Calculated properties

rev-vdW-DF2 run on O adatom on Mo(110) precovered with 7.1 F atoms per nm², 1.12 nm² cell finished: net charge of the adsorbed species by Bader analysis = -1.01 e, adsorption-induced work function shift Δφ = 0.08 eV, ω_max of the adsorbate (harmonic) = 537 cm-1
r2SCAN run on amorphous indium gallium zinc oxide with an atomic ratio of In:Ga:Zn = 1:2:1, In atom (bonded to 6 O; 3.46 Å from the defect) at interstitial H (charge -1; as a hydroxyl; nearest metals Zn at 2.5 Å, Zn at 2.5 Å, Zn at 2.5 Å, Ga at 3.2 Å and Ga at 3.2 Å) (remark: such values missed their lab check, which had only other elements; a learned potential made the glass; metals trap two of the electrons, and in HSE06 such forms are almost never as stable as charge +1; includes a lasting rearrangement of the glass) finished: C_Q (e²qQ/h) of ¹¹⁵In = -187 MHz, EFG asymmetry parameter η = 0.52
r2SCAN+rVV10 on rev-vdW-DF2 geometries run on one Cu atom on substrate-free monolayer 1H-TaS2 with one vacant Ta site (remark: this method missed its lab check; noisy, as this method makes the sheet falsely magnetic) finished: E_bind at the most favourable binding site, free-atom reference, positive when bound = 5.69 eV, transition-state energy for penetration relative to the free atom = -4.95 eV, most favorable site energy, adatom on the perfect sheet as reference = -2.45 eV, energy change from an adatom on the pristine sheet to the transition state for crossing the sheet = -1.70 eV
r2SCAN + a Boltzmann size-effect model run on θ-CuAl2 [I4/mcm], (101) top surface, current along [11-1], single crystal with fully diffuse surfaces (remark: not checked against measurements; its bulk resistivity comes from a calculation that missed its lab check) finished: ρ_film (5 nm, 295 K) = 12.0 micro-ohm cm, ρ_film (10 nm, 295 K) = 8.86 micro-ohm cm, ρ_film (20 nm, 295 K) = 7.16 micro-ohm cm
scalar-relativistic MP2 run on an isolated pair of neutral Sc and Ga atoms, lowest electronic state found, spin-unrestricted (remark: unlike r2SCAN's) finished: difference between the numbers of majority- and minority-spin electrons at 0.45 Å = 0.00, difference between the numbers of majority- and minority-spin electrons at 1.8 Å = 0.00
ωB97M(2)//PBE0-D3(BJ) run on the gas-phase reaction Sc(MeCp)3 → Sc(cyclo[C(CH2)CHCHCHCH])(MeCp) + cyclo[C(CH3)CHCH2CHCH] (remark: not checked against measurements) finished: molar enthalpy of reaction at 298 K = 205.6 kJ mol⁻¹
PBE0-D3(BJ)//ωB97X-D3(BJ) run on reaction TaF3Cl2(g) + e⁻ → TaF3Cl(g) + Cl⁻(g) (remark: not checked against measurements) finished: thermochemical threshold at 0 K = 0.63 eV
LC-ωPBE-D3(BJ)/SMD//B3LYP-D4 run on the aqueous cleavage of the Si-Ge bond of SiH2(OH)-GeH3 (a cluster model of SiGe) by OH⁻, 3 further explicit waters, etchant at 1 mol/L, associative path (remark: this method missed its lab check) finished: complexation free energy at 25 °C (reactant complex minus separated reactants) = -11.6 kJ mol⁻¹, G(TS1) − G(separated reactants) for Si–O formation at 25 °C = 50.7 kJ mol⁻¹, ΔG(INT1, adduct) at 25 °C relative to separated reactants = 17.6 kJ mol⁻¹, G_rel of intermediate 2 after bond scission and attachment of a new group to the center (25 °C, reference: separated reactants) = -9.8 kJ mol⁻¹, ΔG(TS3, H transfer) vs. separated reactants at 25 °C = -1.1 kJ mol⁻¹, relative Gibbs energy of the post-reaction complex (25 °C, separated reactants as zero) = -83.8 kJ mol⁻¹
harmonic transition-state theory on RPBE//rev-vdW-DF2 run on the reaction Al(CH2CHCH2)(C2H5)* → Al(CH2CHCH2)* + C2H5* on Al/Rh-terminated RhAl(110) (remark: a bond is so stretched that an adsorbate may be little more than its pieces; the path may not begin at the reactant's pose) finished: log10(kf/s⁻¹) at 200 °C = 4.6, log10(kf/s⁻¹) at 300 °C = 6.2, log10(kf/s⁻¹) at 400 °C = 7.3
r2SCAN+rVV10 run on N2O adsorption on Si(100)-2×1 with a single F on each atom of every dimer, coverage 0.85 per nm², intact (remark: at best metastable, as a reacted form is lower in r2SCAN+rVV10) finished: slab deformation energy = 0.01 eV, energy cost of distorting the adsorbate from its free geometry to its adsorbed geometry = 0.00 eV, interaction energy of the deformed adsorbate and surface = -0.40 eV, non-local dispersion part of the adsorption energy = -0.16 eV, ΔE_ZPE on adsorption = 0.02 eV, ω_max of the adsorbate (harmonic) = 2357 cm-1
r2SCAN run on amorphous In-Zn-O with In:Zn = 1:1, O atom (bonded to 3 In and 1 Zn; 3.32 Å from the defect) at an O vacancy (charge +2; the missing O was bonded to 3 In and 2 Zn; nearest metals In at 2.0 Å, In at 2.4 Å, Zn at 2.5 Å, Zn at 2.7 Å and In at 2.7 Å) (remark: not checked against measurements; a learned potential made the glass; without the cell's charged background, about 0.2 eV higher per unit of positive charge; with the core hole its sign may differ) finished: O 1s binding energy shift in the initial-state approximation, relative to the O mean in the pristine film = -0.06 eV, change in the atom's initial-state O 1s binding energy on introducing the defect = -0.13 eV
r2SCAN-D4/SMD//B3LYP-D4 with no outer waters run on aqueous conversion of [TaF(OH)4(H2O)] (octahedral, singlet) to [TaOF(OH)2(H2O)2] (octahedral, singlet), balanced by liquid water (remark: not checked against measurements) finished: change in standard Gibbs free energy at 25 °C = 7.5 kJ mol⁻¹
scalar-relativistic Hartree-Fock run on isolated neutral Xe–Bi atom pair, lowest electronic state found, relative to the separate atoms (remark: not checked against measurements; lacks spin-orbit coupling, which matters here) finished: V(r = 1.2 Å) = 183.4 eV, V(r = 1.3 Å) = 126.7 eV, V(r = 1.4 Å) = 89.31 eV, V(r = 1.5 Å) = 63.85 eV, V(r = 1.6 Å) = 46.10 eV, V(r = 1.8 Å) = 24.51 eV
PBEsol ΔSCF on r2SCAN+rVV10 geometries run on pristine surface of amorphous InGaZnO4, surface O atom (bonded to 3 Zn, and to Ga of the adsorbate; 1.7 Å below the adsorbate-free surface's top heavy atom) beside reacted GaEt3 (split into C4H10Ga (on O) and C2H5 (on Ga)), coverage 0.86 per nm² (remark: its lab check passed, but had no case like this; one small patch, and a learned potential made the glass; other products may be lower) finished: O 1s core ionization energy (relative to the vacuum level of the surface with no adsorbate, calibrated using one experimental peak) = 536.20 eV, O 1s binding energy shift relative to the substrate peak = 0.11 eV
r2SCAN+rVV10 run on TiCl4 on non-crystalline HfO2 with 6.7 F per nm², coverage 0.84 per nm², intact (remark: one small patch, and a learned potential made the glass; the surface is metastable, as it has a lower form; a bond of the surface opens) finished: length of the shortest adsorbate-to-surface Cl-Hf bond = 2.62 Å, length of the shortest adsorbate-to-surface Ti-F bond = 2.23 Å, length of the shortest adsorbate-to-surface Ti-O bond = 2.05 Å, largest adsorption-induced change in Ti-Cl bond length = 0.305 Å
optB88-vdW//r2SCAN+rVV10 run on amorphous TiO2 with 4.1 OH per nm², reaction C4H9S* + H2 → BuSH + H* at a full inhibitor layer of butanethiol (bound by BuSH + OH* → C4H9S* + H2O; 2.7 per nm²), 1.46 nm² cell (remark: r2SCAN+rVV10 missed its lab check on layers' densities and losses; one patch of a glass that a learned potential made) finished: activation barrier relative to the adsorbed state = 1.06 eV, apparent activation energy relative to the separated reactants = 0.91 eV, reaction energy from the separated reactants to the adsorbed products = 0.74 eV, energy of the separated products relative to the separated reactants = 1.97 eV, energy cost of desorbing the volatile by-product = 1.23 eV